Simulation summary

| formula | symmetry | method | result |
|---|---|---|---|
| MgAl2Se4 | No. 82 | PET-MAD-S 1.6 (machine-learned potential) | elastic constant C44 33.63 GPa; Poisson's ratio (Hill average) 0.260; longitudinal speed of sound in a polycrystal 4.289 km/s; transverse speed of sound in a polycrystal 2.444 km/s; elastic Debye temperature 274.9 K |
| Ta2NbMo3 | No. 166 | PET-OMAD-S (machine-learned potential) | elastic constant C44 52.09 GPa; Poisson's ratio (Hill average) 0.376; longitudinal speed of sound in a polycrystal 4.901 km/s; transverse speed of sound in a polycrystal 2.183 km/s; elastic Debye temperature 285.5 K |
| RuCu2Al3 | No. 164 | PET-MAD-S 1.6 (machine-learned potential) | elastic constant C44 56.85 GPa; Poisson's ratio (Hill average) 0.290; longitudinal speed of sound in a polycrystal 5.990 km/s; transverse speed of sound in a polycrystal 3.255 km/s; elastic Debye temperature 460.3 K |
| LaCuGe2 | No. 166 | PET-OMat-S (machine-learned potential) | elastic constant C44 40.94 GPa; Poisson's ratio (Hill average) 0.348; longitudinal speed of sound in a polycrystal 4.041 km/s; transverse speed of sound in a polycrystal 1.953 km/s; elastic Debye temperature 238.5 K |
| PdAgZn | No. 107 | PET-OMAD-S (machine-learned potential) | elastic constant C44 72.64 GPa; Poisson's ratio (Hill average) 0.363; longitudinal speed of sound in a polycrystal 4.248 km/s; transverse speed of sound in a polycrystal 1.970 km/s; elastic Debye temperature 269.5 K |
| Na3TeO3F3 | R3 | SevenNet-l3i5 (machine-learned potential) | elastic constant C44 22.05 GPa; Poisson's ratio (Hill average) 0.269; longitudinal speed of sound in a polycrystal 4.502 km/s; transverse speed of sound in a polycrystal 2.529 km/s; elastic Debye temperature 347.2 K |
| Cd3Mg2SSe4 | No. 160 | SevenNet-l3i5 (machine-learned potential) | elastic constant C44 14.27 GPa; Poisson's ratio (Hill average) 0.341; longitudinal speed of sound in a polycrystal 3.958 km/s; transverse speed of sound in a polycrystal 1.945 km/s; elastic Debye temperature 214.1 K |
| CrPt2Pd | No. 123 | MACE-MPA-0 (machine-learned potential) | elastic constant C44 120.2 GPa; Poisson's ratio (Hill average) 0.307; longitudinal speed of sound in a polycrystal 4.772 km/s; transverse speed of sound in a polycrystal 2.516 km/s; elastic Debye temperature 339.0 K |
| CaLiScIn | No. 216 | SOGGA | elastic constant C44 41.37 GPa; Poisson's ratio (Hill average) 0.229; longitudinal speed of sound in a polycrystal 4.772 km/s; transverse speed of sound in a polycrystal 2.828 km/s; elastic Debye temperature 323.6 K |
| PtIr2Cu | No. 123 | PET-OMat-S (machine-learned potential) | elastic constant C44 141.3 GPa; Poisson's ratio (Hill average) 0.308; longitudinal speed of sound in a polycrystal 4.533 km/s; transverse speed of sound in a polycrystal 2.389 km/s; elastic Debye temperature 328.6 K |
| AgHgAsO4 | No. 82 | MACE-MPA-0 (machine-learned potential) | elastic constant C44 4.99 GPa; Poisson's ratio (Hill average) 0.378; longitudinal speed of sound in a polycrystal 2.663 km/s; transverse speed of sound in a polycrystal 1.179 km/s; elastic Debye temperature 152.1 K |
| In7NAs6 | No. 160 | PET-OMat-S (machine-learned potential) | elastic constant C44 22.48 GPa; Poisson's ratio (Hill average) 0.299; Vickers hardness (empirical estimate) 3.640 GPa; longitudinal speed of sound in a polycrystal 3.931 km/s; transverse speed of sound in a polycrystal 2.105 km/s; elastic Debye temperature 231.5 K |
| LuSbSe | I4/mmm | SevenNet-0 (machine-learned potential) | elastic constant C44 7.42 GPa; Poisson's ratio (Hill average) 0.348; longitudinal speed of sound in a polycrystal 3.186 km/s; transverse speed of sound in a polycrystal 1.538 km/s; elastic Debye temperature 176.1 K |
| Sn5SeTe4 | R-3m | SevenNet-0 (machine-learned potential) | elastic constant C44 37.37 GPa; Poisson's ratio (Hill average) 0.276; longitudinal speed of sound in a polycrystal 3.404 km/s; transverse speed of sound in a polycrystal 1.895 km/s; elastic Debye temperature 198.1 K |
| HfW2N3 | No. 155 | PET-MAD-S 1.6 (machine-learned potential) | elastic constant C44 172.7 GPa; Poisson's ratio (Hill average) 0.242; longitudinal speed of sound in a polycrystal 6.024 km/s; transverse speed of sound in a polycrystal 3.513 km/s; elastic Debye temperature 528.0 K |
| AgInSeTe | No. 160 | PET-OMat-S (machine-learned potential) | elastic constant C44 6.05 GPa; Poisson's ratio (Hill average) 0.360; longitudinal speed of sound in a polycrystal 2.921 km/s; transverse speed of sound in a polycrystal 1.366 km/s; elastic Debye temperature 144.1 K |